HSE gives Si-site C complexed with H in the vicinity of the interface between SiO2 and basal-plane 4H-SiC (1.4 Å inside 4H-SiC from interface 2, SiO2/4H-SiC on the (000-1) C face) (remark: one site in one model; includes a wider rearrangement of the stack; its depth differs with its charge; this method missed its lab check) a Fermi level above the 4H-SiC VBM at which charge states +3 and +1 have equal formation energy of 0.34 eV.